First-principles data

M-phase (P21/c) Hf0.5Zr0.5O2 (001) film with 6 layers of metal ions and vacuum on both sides, Hf and Zr in alternate planes, with 2 HCl taken up on each face per 27 Å² cell by r2SCAN+rVV10 (remark: not checked against measurements; sensitive to the arrangement of H) → distance between cation planes 1 and 2, counting from the side with the higher vacuum potential 2.637 Å, distance between cation planes 2 and 3, counting from the side with the higher vacuum potential 2.626 Å, distance between cation planes 3 and 4, counting from the side with the higher vacuum potential 2.625 Å, distance between cation planes 4 and 5, counting from the side with the higher vacuum potential 2.628 Å, distance between cation planes 5 and 6, counting from the side with the higher vacuum potential 2.635 Å
freestanding (110)-oriented cubic Fm-3m HfO2 thin film with a thickness of 8 cation layers, bare by r2SCAN+rVV10 (remark: not checked against measurements; the film left that phase as it relaxed, and what it became depends on the search) → interlayer spacing between cation layers 1 and 2 (numbered from the surface, averaged over both faces) 1.236 Å, interlayer spacing between cation layers 2 and 3 (numbered from the surface, averaged over both faces) 2.377 Å, interlayer spacing between cation layers 3 and 4 (numbered from the surface, averaged over both faces) 1.432 Å, interlayer spacing between cation layers 4 and 5 (numbered from the surface, averaged over both faces) 2.184 Å
M-phase (P21/c) ZrO2 (111) film with 5 layers of metal ions and vacuum on both sides, at -3% biaxial strain, bare by r2SCAN+rVV10 (remark: not checked against measurements) → interlayer spacing between cation layers 1 and 2 (numbered from the surface, averaged over both faces) 2.918 Å, interlayer spacing between cation layers 2 and 3 (numbered from the surface, averaged over both faces) 2.917 Å